{"compound": "Ba2CrS4", "space_group": "I4/mmm", "method": "DFT (r2SCAN)", "formation energy [eV per atom]": -1.7}
{"compound": "Na4W5S20", "space_group": "P1", "method": "DFT (r2SCAN)", "formation energy [eV per atom]": -0.7}
{"compound": "LiCuZnSiS4", "space_group": "I-4", "method": "hybrid DFT (HSE06)", "formation energy [eV per atom]": -0.9}
{"compound": "Ti2BC", "space_group": "C2/m", "method": "DFT (r2SCAN)", "formation energy [eV per atom]": -1.0}